Computed values

DFT-PBEsol predicts that ordered Sn0.5Ge0.5 [P63/mmc, hexagonal] has an E_f of 0.1 eV atom⁻¹.
hybrid DFT (HSE06) predicts that InBN2 [P3m1] has a theoretical E_gap of 1.9 eV.
DFT-PBE predicts that NaFeN [P63mc, hexagonal] (remark: without LO-TO splitting) has a top zone-centre optical mode of 669 cm-1.
DFT-PBEsol gives HfZr2CN2 [P-3m1, trigonal] a volumetric mass density of 9.252 g cm⁻³, a ⟨dNN⟩ of 2.259 angstrom, an a of 3.239 angstrom, a c lattice constant of 7.922 angstrom and an average distance from the Zr site to its 6 nearest neighbors of 2.316 angstrom.